r2SCAN+rVV10 predicts that a TaC(110)/FE-Hf0.5Zr0.5O2(001) (Pca2_1)/TaC(110) junction at zero bias (short circuit) (8 cation planes thick, ordered alloy, rock-salt TaC strained to fit the film, abrupt single-domain model, polarization counted from cubic fluorite, at the interface that the polarization points toward) (remark: not checked against measurements; the film reconstructed here) has an areal density of Hf(film)–C(electrode) contacts of 5.0 per nm², a shortest contact distance between film Hf and electrode C atoms of 2.19 Å, an interatomic distance averaged over Hf(film)···C(electrode) contacts of 2.32 Å, an areal density of Zr(film)–Ta(electrode) contacts of 15.1 per nm², a shortest contact distance between film Zr and electrode Ta atoms of 2.87 Å and an interatomic distance averaged over Zr(film)···Ta(electrode) contacts of 3.32 Å.